First-principles data

| crystal | symmetry | system | functional | remark | result |
|---|---|---|---|---|---|
| 4H-SiC | - | H<sub>i</sub>–P<sub>Si</sub> center, at the h site of Si, total magnetic moment 0 μ_B for q = +2 and 1 μ_B for q = +1, metastable configuration for q = +2 | HISS | one charge is never the lowest (negative U); the pair isn't bound at some charges; one vibration describes it poorly; such barriers missed their lab check, and real ones can be far lower | hole capture barrier E<sub>b</sub> (classical, CCD, initial charge state q = +1) 0.35 eV |
| hexagonal GaN | - | P<sub>N</sub>, total spin moment of 1 μB in the +1 charge state and 0 μB in the 0 charge state | r2SCAN meta-GGA | one charge would lose its carrier to a band; depends on the cell's size; such barriers missed their lab check, and real ones can be far lower | hole capture barrier E<sub>b</sub> (classical, CCD, initial charge state q = 0) 0.10 eV; Marcus barrier height for hole trapping at the defect with charge 0 0.10 eV |
| alpha-quartz SiO<sub>2</sub> | - | Ir<sub>i</sub>, M<sub>tot</sub> = 0 μ_B at q = -1, M<sub>tot</sub> = 1 μ_B at q = -2, metastable state at q = -2 | DD-r2SCAN | one vibration describes it poorly; the carrier changes its orbital on the way; such barriers missed their lab check, and real ones can be far lower | electron capture barrier E<sub>b</sub> (classical, CCD, initial charge state q = -1) 0.70 eV |
| cubic GaAs | - | vanadium on the Ga site, total spin moment of 2 μB in the 0 charge state and 3 μB in the -1 charge state | HSE06 hybrid DFT | from an extrapolated curve; such barriers missed their lab check, and real ones can be far lower | electron capture barrier E<sub>b</sub> (classical, CCD, initial charge state q = 0) 0.00 eV |
| zinc-blende ZnS | - | Sn<sub>Zn</sub>, total spin moment of 0 μB in the +2 charge state and 1 μB in the +1 charge state | HISS | from an extrapolated curve; such barriers missed their lab check, and real ones can be far lower | electron capture barrier E<sub>b</sub> (classical, CCD, initial charge state q = +2) 0.44 eV |
| β-Si<sub>3</sub>N<sub>4</sub> | - | As<sub>N</sub>, on N bonded to 3 Si at 1.74 Å on average, magnetization 1 μB per cell at charge +1 and 0 μB per cell at charge 0, not the lowest-energy form at charge +1 | r2SCAN meta-GGA | one charge is never the lowest (negative U); from an extrapolated curve; such barriers missed their lab check, and real ones can be far lower | hole capture barrier E<sub>b</sub> (classical, CCD, initial charge state q = 0) 0.11 eV; Marcus barrier height for hole trapping at the defect with charge 0 0.13 eV |
| m-ZrO<sub>2</sub> | - | S<sub>O</sub>, 3-coordinate O site, mean O–Zr bond length 2.09 Å, spin-only moments 1 μB (charge +1) and 0 μB (charge 0) | HISS | it has rearranged away from the named sites; one charge is never the lowest (negative U); the host also self-traps holes; from an extrapolated curve; such barriers missed their lab check, and real ones can be far lower | hole capture barrier E<sub>b</sub> (classical, CCD, initial charge state q = 0) 0.41 eV |
| InGaZnO<sub>4</sub> | P2/m | V<sub>Zn</sub>–V<sub>O</sub> center, ordered-cation cell, O site, neighbours 2 Ga + 2 Zn, d<sub>avg</sub> = 1.99 Å, M = 0 μB (q = +2), M = 1 μB (q = +1), metastable at q = +1 | DD-r2SCAN | one charge is never the lowest (negative U); such barriers missed their lab check, and real ones can be far lower | hole capture barrier E<sub>b</sub> (classical, CCD, initial charge state q = +1) 0.79 eV |
| diamond cubic Si | Fd-3m | H<sub>i</sub>–Au<sub>Si</sub> center, total spin moment of 1 μB in the -1 charge state and 0 μB in the -2 charge state | HISS | such barriers missed their lab check, and real ones can be far lower | electron capture barrier E<sub>b</sub> (classical, CCD, initial charge state q = -1) 0.00 eV; non-radiative electron-capture barrier by Marcus theory, starting from charge state -1 0.00 eV; Marcus barrier height for hole trapping at the defect with charge -2 1.71 eV |
| baddeleyite-type HfO<sub>2</sub> | - | H<sub>i</sub>–Sr<sub>Hf</sub> center, M<sub>tot</sub> = 1 μ_B at q = +2, M<sub>tot</sub> = 0 μ_B at q = +1, metastable state at q = +1 | HISS | the host also self-traps holes; from an extrapolated curve; such barriers missed their lab check, and real ones can be far lower | hole capture barrier E<sub>b</sub> (classical, CCD, initial charge state q = +1) 0.05 eV; Marcus barrier height for hole trapping at the defect with charge +1 0.05 eV |
| hexagonal La<sub>2</sub>O<sub>3</sub> | - | Zn<sub>La</sub>, total spin moment of 0 μB in the -1 charge state and 1 μB in the -2 charge state | r2SCAN meta-GGA | one charge is never the lowest (negative U); one vibration describes it poorly; the host also self-traps holes; such barriers missed their lab check, and real ones can be far lower | hole capture barrier E<sub>b</sub> (classical, CCD, initial charge state q = -2) 2.19 eV |
| monoclinic Ga<sub>2</sub>O<sub>3</sub> | - | Cr<sub>Ga</sub>, on Ga bonded to 6 O at 2.00 Å on average, magnetization 1 μB per cell at charge +2 and 2 μB per cell at charge +1, not the lowest-energy form at charge +2 | DD-r2SCAN | may be a broken-symmetry spin state; the carrier changes its orbital on the way; the host also self-traps holes; from an extrapolated curve; such barriers missed their lab check, and real ones can be far lower | hole capture barrier E<sub>b</sub> (classical, CCD, initial charge state q = +1) 0.04 eV |
| zinc-blende InP | F-43m | Au on In's site, net spin 1 μB at charge -1 and 0 μB at charge -2 | HSE06 hybrid DFT | such barriers missed their lab check, and real ones can be far lower | electron capture barrier E<sub>b</sub> (classical, CCD, initial charge state q = -1) 0.24 eV; non-radiative electron-capture barrier by Marcus theory, starting from charge state -1 0.24 eV; Marcus barrier height for hole trapping at the defect with charge -2 0.85 eV |
| zinc-blende Si<sub>0.5</sub>Ge<sub>0.5</sub> | - | Mn<sub>i</sub>, ordered-alloy cell, N↑ − N↓ equivalent to 4 μB with defect charge +1 and 3 μB with defect charge 0 | DD-r2SCAN | the spin is unsure; from an extrapolated curve; such barriers missed their lab check, and real ones can be far lower | electron capture barrier E<sub>b</sub> (classical, CCD, initial charge state q = +1) 0.11 eV; hole capture barrier E<sub>b</sub> (classical, CCD, initial charge state q = 0) 2.25 eV |
| α-Ge | - | V<sub>Ge</sub>–Sb<sub>Ge</sub> center, total spin moment of 1 μB in the 0 charge state and 2 μB in the -1 charge state | HSE06 hybrid DFT | the spin is unsure; depends on the cell's size; from an extrapolated curve; such barriers missed their lab check, and real ones can be far lower | electron capture barrier E<sub>b</sub> (classical, CCD, initial charge state q = 0) 1.03 eV |
| 2H-AlN | - | V<sub>N</sub>, total spin moment of 0 μB in the -1 charge state and 1 μB in the -2 charge state | DD-r2SCAN | the spin is unsure; a lower electronic state was found; the carrier changes its orbital on the way; a real capture probably passes through an excited state; from an extrapolated curve; such barriers missed their lab check, and real ones can be far lower | electron capture barrier E<sub>b</sub> (classical, CCD, initial charge state q = -1) 0.05 eV |
| α-Al<sub>2</sub>O<sub>3</sub> | R-3c | P<sub>O</sub>, total spin moment of 0 μB in the +1 charge state and 1 μB in the 0 charge state | r2SCAN meta-GGA | a lower electronic state was found; from an extrapolated curve; such barriers missed their lab check, and real ones can be far lower | electron capture barrier E<sub>b</sub> (classical, CCD, initial charge state q = +1) 0.27 eV |